Calculated properties

Na<sub>3</sub>La<sub>8</sub>CuNb<sub>4</sub>O<sub>24</sub> (P-1); r2SCAN; bulk modulus: 115 GPa
In<sub>18</sub>WN<sub>20</sub> (Pmn2<sub>1</sub>); r2SCAN; G: 52 GPa; Young's modulus E: 137 GPa
La<sub>2</sub>Ni<sub>2</sub>In (Cmmm); PBEsol; G: 25 GPa; Young's modulus E: 67 GPa
Pd3Pb3Bi4 (I4/m); r2SCAN+rVV10; net magnetization: 0.00 μ_B/atom
NaBi<sub>4</sub>S<sub>7</sub> (P-3m1); r2SCAN+rVV10; crystallographic density D<sub>x</sub>: 5.98 g/cm³; energy above the lowest-energy combination of other phases: 94 meV per atom; cohesive energy (E<sub>coh</sub>): 3.23 eV/atom; DOS at E<sub>F</sub>: 0.48 per eV per atom
Be3GeTe5 (P1); r2SCAN+rVV10; net magnetization: 0.00 μ_B/atom
TiMo<sub>6</sub>S<sub>8</sub> (P1); r2SCAN; volume per atom: 17.9 A^3/atom
Sr2Ca5Zn2As2Se6 (P-3m1); r2SCAN+rVV10; heat of formation: -1.89 eV/atom
Cd<sub>4</sub>Te<sub>3</sub>Se (P-43m); r2SCAN+rVV10; bulk modulus: 45 GPa
La<sub>2</sub>MgO<sub>2</sub> (I4/mmm); r2SCAN; largest atomic magnetic moment: 0.28 Bohr magnetons; volume magnetization μ<sub>0M</sub>: 0.00 T; absolute spin polarisation at the Fermi level: 0.00 %; energy of the lowest non-ferromagnetic order relative to the ferromagnetic state: -10 meV per magnetic atom
In<sub>2</sub>SbSeS (P-3m1); r2SCAN+rVV10; bulk modulus: 27 GPa
SrCa2WO6 (R3); HSE06; calculated VBM–CBM gap: 4.82 eV
ZnWN<sub>2</sub> (P6<sub>3</sub>/mmc); r2SCANh; volume per atom: 9.8 A^3/atom
Mg<sub>32</sub>CrV<sub>7</sub>O<sub>40</sub> (P4/m); r2SCAN+U; crystallographic density D<sub>x</sub>: 3.99 g/cm³; energy above the lowest-energy combination of other phases: 26 meV per atom
Sr<sub>2</sub>AgAsI<sub>2</sub> (P6<sub>3</sub>/mmc); HSE06; calculated direct gap E<sub>g</sub>^dir: 1.32 eV; calculated E<sub>gap</sub> with SO coupling: 1.25 eV
PdAlTe<sub>2</sub> (P2/m); r2SCAN+rVV10; volume per atom: 25.9 A^3/atom
PrRhTe (F-43m); r2SCANh (remark: 4f levels left out); calculated VBM–CBM gap: 1.33 eV
Ba<sub>3</sub>PbO<sub>5</sub> (P4/ncc), neutral vacant oxygen site; r2SCAN+rVV10; change in net magnetic moment per vacancy: 0.00 Bohr magnetons
ScTa<sub>2</sub>N (I4/mmm); r2SCAN; volume per atom: 15.0 A^3/atom
Ba<sub>2</sub>CaH<sub>6</sub> (Cmce); r2SCAN+rVV10; crystallographic density D<sub>x</sub>: 3.18 g/cm³; energy above the lowest-energy combination of other phases: 92 meV per atom; cohesive energy (E<sub>coh</sub>): 2.88 eV/atom
Li<sub>2</sub>SrCdAs<sub>2</sub> (P3m1); r2SCAN+rVV10; volume per atom: 21.0 A^3/atom
KTaMo<sub>2</sub>Se<sub>6</sub> (P-62m); r2SCAN+rVV10; crystallographic density D<sub>x</sub>: 5.86 g/cm³; energy above the lowest-energy combination of other phases: -27 meV per atom; cohesive energy (E<sub>coh</sub>): 4.71 eV/atom
Ba<sub>7</sub>LaTa<sub>15</sub>TcO<sub>48</sub> (P3); PBE0 (remark: the magnetic order is undecided); net magnetization: 0.04 μ_B/atom
(102)-oriented SrCoAl<sub>4</sub> surface (Pmma), spin-paired calculation; PBEsol; work function φ: 3.49 eV